Task: estimate the r2SCAN result for In4Ni2Tm5 [Pbam, No. 55].
Answer: In 5p electron count per atom (filled states) 2.3 and mean energy of the filled indium 5p states measured from the Fermi level -2.41 eV

Task: estimate the r2SCAN result for FeMn [C2/m, No. 12].
Answer: Mn 3d electron count per atom (filled states) 5.7, mean energy of the filled manganese 3d states measured from the Fermi level -2.71 eV, Fe 3d electron count per atom (filled states) 6.7 and mean energy of the filled iron 3d states measured from the Fermi level -2.77 eV